Calculated properties

rev-vdW-DF2//r²SCAN+rVV10 predicts that MeOH adsorbed on bare α-quartz SiO2(0001), closed by siloxane bridges (coverage 0.70 × 10¹⁴ cm⁻², molecular state) (remark: not checked against measurements) has an E_slab+ads − E_slab − E_ads,free of -0.24 eV.